Computed values

According to r2SCAN+rVV10, a (110) slab of diamond cubic elemental silicon (space group Fd3̄m, #227) has a surface formation energy of 1.86 J/m2. Experimentally, it has a surface energy of 1.81 J/m² (single crystal, (110) face, double cantilever beam).

According to r2SCAN+rVV10, a (101̄) slab of Ba₃Ge₂Se₇ (space group P2₁/c, #14) has a surface formation energy of 0.53 J/m2.